Simulation summary

Zr2Sn2C (space group P-3m1) | r2SCAN meta-GGA | atomic volume 20 Å³/atom
AgAl5Se5S3 (space group P-43m), H at an interstitial site (H_i) | r2SCAN, against HSE06's band edges | donor level below the CBM 0.76 eV | acceptor energy level E_A measured from the top of the valence band 1.45 eV | deepest defect energy level (above the VBM or below the CBM, whichever is closer) 0.76 eV | H⁺ interstitial formation energy at the valence band edge 0.53 eV
SrMoN2 (space group P63/mmc) | r2SCAN meta-GGA | ΔH_f -0.8 eV/atom
Li3Cu(SO4)2·2H2O (space group P1) | r2SCAN meta-GGA | modulus of elasticity in shear 17 GPa | Young's modulus E 43 GPa